DFT results

| crystal | symmetry | functional | result |
|---|---|---|---|
| CrPS4 | C2/m | r²SCAN+rVV10 | mean atoms-in-molecules (AIM) basin volume for Cr 9.8 Å^3; mean atoms-in-molecules (AIM) basin volume for P 10.2 Å^3; mean atoms-in-molecules (AIM) basin volume for S 25.4 Å^3 |
| TaAl | Cmmm | r2SCAN meta-GGA | mean atoms-in-molecules (AIM) basin volume for Ta 19.9 Å^3; mean atoms-in-molecules (AIM) basin volume for Al 13.2 Å^3 |
| La3RuC3 | Cmcm | r2SCAN meta-GGA | mean atoms-in-molecules (AIM) basin volume for La 21.9 Å^3; mean atoms-in-molecules (AIM) basin volume for Ru 20.8 Å^3; mean atoms-in-molecules (AIM) basin volume for C 16.2 Å^3 |
| Sc(NH3)(NH2)F2 | P2_1/c | r²SCAN+rVV10 | mean atoms-in-molecules (AIM) basin volume for Sc 8.6 Å^3; mean atoms-in-molecules (AIM) basin volume for N 16.4 Å^3; mean atoms-in-molecules (AIM) basin volume for H 3.4 Å^3; mean atoms-in-molecules (AIM) basin volume for F 15.0 Å^3 |
| YbSn | P4/mmm | r2SCAN meta-GGA | mean atoms-in-molecules (AIM) basin volume for Yb 18.1 Å^3; mean atoms-in-molecules (AIM) basin volume for Sn 34.7 Å^3 |
| SrNiHf2N4 | Cmcm | r2SCAN meta-GGA | mean atoms-in-molecules (AIM) basin volume for Sr 15.8 Å^3; mean atoms-in-molecules (AIM) basin volume for Ni 9.4 Å^3; mean atoms-in-molecules (AIM) basin volume for Hf 10.8 Å^3; mean atoms-in-molecules (AIM) basin volume for N 13.7 Å^3 |
| CaGeBr4 | C2/m | r²SCAN+rVV10 | mean atoms-in-molecules (AIM) basin volume for Ca 13.6 Å^3; mean atoms-in-molecules (AIM) basin volume for Ge 17.8 Å^3; mean atoms-in-molecules (AIM) basin volume for Br 37.9 Å^3 |
| Hf3Se | I-4 | r2SCAN meta-GGA | mean atoms-in-molecules (AIM) basin volume for Hf 19.1 Å^3; mean atoms-in-molecules (AIM) basin volume for Se 22.6 Å^3 |
| Ba3ScAl2O8 | C2/m | r2SCAN meta-GGA | mean atoms-in-molecules (AIM) basin volume for Ba 23.3 Å^3; mean atoms-in-molecules (AIM) basin volume for Sc 8.3 Å^3; mean atoms-in-molecules (AIM) basin volume for Al 3.5 Å^3; mean atoms-in-molecules (AIM) basin volume for O 15.6 Å^3 |
| Ag2HfAs2O6 | C2/m | r2SCAN meta-GGA | mean atoms-in-molecules (AIM) basin volume for Ag 23.9 Å^3; mean atoms-in-molecules (AIM) basin volume for Hf 10.0 Å^3; mean atoms-in-molecules (AIM) basin volume for As 13.2 Å^3; mean atoms-in-molecules (AIM) basin volume for O 15.8 Å^3 |
| Cs2SCl4 | I4/mmm | r²SCAN+rVV10 | mean atoms-in-molecules (AIM) basin volume for Cs 37.4 Å^3; mean atoms-in-molecules (AIM) basin volume for S 23.0 Å^3; mean atoms-in-molecules (AIM) basin volume for Cl 32.0 Å^3 |
| LaY3Pd12 | P4/mmm | r2SCAN meta-GGA | mean atoms-in-molecules (AIM) basin volume for La 17.9 Å^3; mean atoms-in-molecules (AIM) basin volume for Y 13.3 Å^3; mean atoms-in-molecules (AIM) basin volume for Pd 18.5 Å^3 |
| K2FeC4O4 | Fddd | r2SCAN meta-GGA | mean atoms-in-molecules (AIM) basin volume for K 21.2 Å^3; mean atoms-in-molecules (AIM) basin volume for Fe 12.2 Å^3; mean atoms-in-molecules (AIM) basin volume for C 13.0 Å^3; mean atoms-in-molecules (AIM) basin volume for O 19.1 Å^3 |
| RhZn2 | Pnma | r2SCAN meta-GGA | mean atoms-in-molecules (AIM) basin volume for Rh 17.2 Å^3; mean atoms-in-molecules (AIM) basin volume for Zn 11.7 Å^3 |
| Ag7TaS6 | Pc | r2SCAN meta-GGA | mean atoms-in-molecules (AIM) basin volume for Ag 19.9 Å^3; mean atoms-in-molecules (AIM) basin volume for Ta 13.7 Å^3; mean atoms-in-molecules (AIM) basin volume for S 24.4 Å^3 |
| BiTe2Br4 | P-1 | r²SCAN+rVV10 | mean atoms-in-molecules (AIM) basin volume for Bi 22.4 Å^3; mean atoms-in-molecules (AIM) basin volume for Te 36.1 Å^3; mean atoms-in-molecules (AIM) basin volume for Br 37.9 Å^3 |
| Ni2IrPdAl4 | R-3m | r2SCAN meta-GGA | mean atoms-in-molecules (AIM) basin volume for Ni 15.4 Å^3; mean atoms-in-molecules (AIM) basin volume for Ir 27.5 Å^3; mean atoms-in-molecules (AIM) basin volume for Pd 23.1 Å^3; mean atoms-in-molecules (AIM) basin volume for Al 5.5 Å^3 |
| GdYCu2O2Te2 | P4mm | r2SCAN meta-GGA | mean atoms-in-molecules (AIM) basin volume for Gd 15.9 Å^3; mean atoms-in-molecules (AIM) basin volume for Y 14.0 Å^3; mean atoms-in-molecules (AIM) basin volume for Cu 14.2 Å^3; mean atoms-in-molecules (AIM) basin volume for O 13.1 Å^3; mean atoms-in-molecules (AIM) basin volume for Te 32.9 Å^3 |
| Nb2Ni9Cu | P4/mmm | r2SCAN meta-GGA | mean atoms-in-molecules (AIM) basin volume for Nb 12.0 Å^3; mean atoms-in-molecules (AIM) basin volume for Ni 11.6 Å^3; mean atoms-in-molecules (AIM) basin volume for Cu 10.9 Å^3 |
| TaF5 | Pnma | r²SCAN+rVV10 | mean atoms-in-molecules (AIM) basin volume for Ta 9.0 Å^3; mean atoms-in-molecules (AIM) basin volume for F 16.0 Å^3 |
| YPt4Ag | F-43m | r2SCAN meta-GGA | mean atoms-in-molecules (AIM) basin volume for Y 14.0 Å^3; mean atoms-in-molecules (AIM) basin volume for Pt 18.7 Å^3; mean atoms-in-molecules (AIM) basin volume for Ag 17.8 Å^3 |
| Ta2Rh2GaSb | I-42d | r2SCAN meta-GGA | mean atoms-in-molecules (AIM) basin volume for Ta 15.6 Å^3; mean atoms-in-molecules (AIM) basin volume for Rh 20.8 Å^3; mean atoms-in-molecules (AIM) basin volume for Ga 16.1 Å^3; mean atoms-in-molecules (AIM) basin volume for Sb 22.1 Å^3 |
| Ca3BiO6 | R-3 | r2SCAN meta-GGA | mean atoms-in-molecules (AIM) basin volume for Ca 12.3 Å^3; mean atoms-in-molecules (AIM) basin volume for Bi 12.7 Å^3; mean atoms-in-molecules (AIM) basin volume for O 17.0 Å^3 |
| ordered Cu3Ga0.5Al0.5 | Pmm2 | r2SCAN meta-GGA | mean atoms-in-molecules (AIM) basin volume for Cu 12.8 Å^3; mean atoms-in-molecules (AIM) basin volume for Ga 12.7 Å^3; mean atoms-in-molecules (AIM) basin volume for Al 7.3 Å^3 |
| Li4PbMnO6 | C2 | r²SCAN+U | mean atoms-in-molecules (AIM) basin volume for Li 3.1 Å^3; mean atoms-in-molecules (AIM) basin volume for Pb 13.3 Å^3; mean atoms-in-molecules (AIM) basin volume for Mn 6.6 Å^3; mean atoms-in-molecules (AIM) basin volume for O 14.0 Å^3 |
| TiRuAs | P-62m | r2SCAN meta-GGA | mean atoms-in-molecules (AIM) basin volume for Ti 10.3 Å^3; mean atoms-in-molecules (AIM) basin volume for Ru 17.0 Å^3; mean atoms-in-molecules (AIM) basin volume for As 17.4 Å^3 |
| Zr3Fe4As4 | Pm | r2SCAN meta-GGA | mean atoms-in-molecules (AIM) basin volume for Zr 14.3 Å^3; mean atoms-in-molecules (AIM) basin volume for Fe 13.4 Å^3; mean atoms-in-molecules (AIM) basin volume for As 22.4 Å^3 |
| Sr2CeYCu2RuO10 | I4mm | r²SCAN+U | mean atoms-in-molecules (AIM) basin volume for Sr 16.3 Å^3; mean atoms-in-molecules (AIM) basin volume for Ce 14.8 Å^3; mean atoms-in-molecules (AIM) basin volume for Y 11.9 Å^3; mean atoms-in-molecules (AIM) basin volume for Cu 9.6 Å^3; mean atoms-in-molecules (AIM) basin volume for Ru 9.4 Å^3; mean atoms-in-molecules (AIM) basin volume for O 12.2 Å^3 |
| YZrFe6B4 | Pmmm | r2SCAN meta-GGA | mean atoms-in-molecules (AIM) basin volume for Y 13.1 Å^3; mean atoms-in-molecules (AIM) basin volume for Zr 12.8 Å^3; mean atoms-in-molecules (AIM) basin volume for Fe 11.4 Å^3; mean atoms-in-molecules (AIM) basin volume for B 9.7 Å^3 |
| NaH4I | Immm | r²SCAN+rVV10 | mean atoms-in-molecules (AIM) basin volume for Na 10.1 Å^3; mean atoms-in-molecules (AIM) basin volume for H 10.4 Å^3; mean atoms-in-molecules (AIM) basin volume for I 61.6 Å^3 |
| La16Mg3Ni4Al | R3m | r2SCAN meta-GGA | mean atoms-in-molecules (AIM) basin volume for La 31.1 Å^3; mean atoms-in-molecules (AIM) basin volume for Mg 25.9 Å^3; mean atoms-in-molecules (AIM) basin volume for Ni 25.8 Å^3; mean atoms-in-molecules (AIM) basin volume for Al 39.8 Å^3 |
| MoAl6 | Cmcm | r2SCAN meta-GGA | mean atoms-in-molecules (AIM) basin volume for Mo 34.7 Å^3; mean atoms-in-molecules (AIM) basin volume for Al 13.6 Å^3 |